Simulation summary

When Ca2IrAgC (P4/mmm) is calculated with HSEsol (remark: without LO-TO splitting), the top zone-centre optical mode is 813 cm⁻¹. When Sr2SeH2 (I4/mmm) is calculated with DFT (PBEsol), the heat of formation is -1.14 eV/atom. We ran DFT-LDA on BaSrAl4S4Se4 (C222) (under an applied pressure of 2 GPa) and found that its calculated E_g (direct) is 3.269 eV. We ran r2SCAN+rVV10 on Zr3SSe3Te2 (P3m1) and found that its min. optical phonon freq. at Γ (imag. as negative) is 20.51 cm⁻¹.